Simulation summary

Task: estimate the PBEsol result for tetragonal ordered SnSe$_{0.25}$Te$_{0.75}$ (space group P4/mmm).
Answer: B$_0$ 49 GPa

Task: estimate the SevenNet-0 (machine-learned potential) result for orthorhombic ordered Si$_{0.25}$Sn$_{0.5}$Ge$_{0.25}$O$_2$ (space group Cmm2).
Answer: B$_0$ 193 GPa

Q: What does WC give for fcc gold?
A: The B$_0$ is 173 GPa.
Experimentally, it has a bulk modulus of 169 GPa (298 K).

Q: What does PET-OMat-S (machine-learned potential) give for tetragonal Fe$_5$Pt$_2$Ni$_3$ (space group P4/mmm)?
A: The B$_0$ is 179 GPa.

Q: What does PBEsol give for tetragonal HfSi$_4$C$_5$ (space group I$\bar{4}$)?
A: The B$_0$ is 202 GPa.

Task: estimate the PBE result for K8Te3Se (space group Pm-3m).
Answer: B$_0$ 14 GPa

Q: What does PET-MAD-S 1.6 (machine-learned potential) give for rhombohedral ordered GeSSe$_{0.25}$Te$_{0.75}$ (space group R3m)?
A: The B$_0$ is 34 GPa.

Task: estimate the PBEsol result for Al4PAs3 (space group Cm).
Answer: B$_0$ 76 GPa

Q: What does WC give for Tl2ClBr (space group P4/mmm)?
A: The B$_0$ is 31 GPa.

Task: estimate the MACE-MPA-0 (machine-learned potential) result for cubic K$_2$SbNbO$_6$ (space group Fm$\bar{3}$m).
Answer: B$_0$ 149 GPa

Q: What does MACE-MPA-0 (machine-learned potential) give for cubic Rb$_4$HfSe$_4$ (space group P$\bar{4}$3m)?
A: The B$_0$ is 15 GPa.

Q: What does PBEsol give for simple cubic antimony?
A: The B$_0$ is 63 GPa.
Experimentally, Sb (R-3m) has a bulk modulus of 36.9 GPa (piston displacement).